{"compound": "cubic Mg3CTe", "space_group": "No. 221", "method": "PBEsol+D3(BJ)", "calculated E_g^dir [eV]": 0.912}
{"compound": "pyrite-type RuS2", "space_group": "No. 205", "method": "GLLB-SC", "calculated E_g^dir [eV]": 2.026, "measured": "smallest direct gap 1.85 eV"}
{"compound": "trigonal Bi5SbTe6", "space_group": "No. 156", "system": "under biaxial strain of +0.75% in the (0001) plane", "method": "HSE06@PBE", "remark": "doubtful: the gap is so narrow that the bands may be crossed or inverted", "calculated E_g^dir [eV]": 0.112}
{"compound": "zinc-blende SiC", "system": "under 7.5 GPa", "method": "GW (G0W0@PBE)", "calculated E_g^dir [eV]": 5.650, "measured": "SiC (cubic, F-43m) at ambient pressure: smallest direct gap 6.0 eV (300 K)"}
{"compound": "orthorhombic AlB3As4", "space_group": "No. 44", "method": "PBE+D4", "remark": "doubtful: it relaxed to a cell whose proportions differ from the given one's by over 8%", "calculated E_g^dir [eV]": 0.750}
{"compound": "trigonal Al2CS", "space_group": "No. 156", "method": "LDA (VWN)", "calculated E_g^dir [eV]": 2.239}
{"compound": "KF", "space_group": "Fm-3m", "system": "+3.6% biaxial strain in the (111) plane, other dimensions held", "method": "PBE0", "calculated E_g^dir [eV]": 8.356, "measured": "unstrained KF (NaCl structure, Fm-3m): band gap 11.0 eV (approximate value)"}
{"compound": "Ga3P2As", "space_group": "P3m1", "method": "PBEsol", "calculated E_g^dir [eV]": 1.150}